Simulation summary

hexagonal YNiP (space group P6₃/mmc) was studied in r2SCAN, where its volume equals 16.8 Å³ per atom.
Within r2SCAN, SrLa3V4O16 (space group P-4m2) is found to have a volume of 15.3 Å³ per atom.
orthorhombic Sc₅HfPt₆ (space group Immm) was studied in r2SCAN, where its volume equals 17.9 Å³ per atom.
KCoRuCl6 (space group C2) was studied in r2SCAN+U+rVV10, where its volume equals 25.5 Å³ per atom.
Within r2SCAN, orthorhombic LaPd₂Au (space group Pmma) is found to have a volume of 20.6 Å³ per atom.
Within r2SCAN, hexagonal Sc₃InC₂ (space group P6₃/mmc) is found to have a volume of 17.2 Å³ per atom.
monoclinic PaZrSe₄ (space group C2/m) was studied in r2SCAN+rVV10, where its volume equals 28.3 Å³ per atom.
monoclinic KCeVO₅ (space group C2/c) was studied in r2SCAN, where its volume equals 16.6 Å³ per atom.
Within r2SCAN+rVV10, trigonal CsLiZrBr₆ (space group P3̄1c) is found to have a volume of 36.9 Å³ per atom.
tetragonal CdAu₂O₄ (space group I4₁/a) was studied in r2SCAN, where its volume equals 12.7 Å³ per atom.
Cs2Sc2TiSe6 (space group C2/m) was studied in r2SCAN+rVV10, where its volume equals 29.4 Å³ per atom.
BaCa2MoN4 (space group Pbca) was studied in r2SCAN, where its volume equals 17.3 Å³ per atom.
tetragonal Hf₅MnRh₄ (space group P4/mmm) was studied in r2SCAN, where its volume equals 16.9 Å³ per atom.
Within r2SCAN, Y2NiSb2 (space group P63/mmc) is found to have a volume of 24.5 Å³ per atom.
Within r2SCAN+rVV10, triclinic C₁₂H₁₅N₃O₄ (space group P1) is found to have a volume of 8.6 Å³ per atom.
orthorhombic Nb₄Mn₃Ru (space group Pmmm) was studied in r2SCAN, where its volume equals 14.6 Å³ per atom.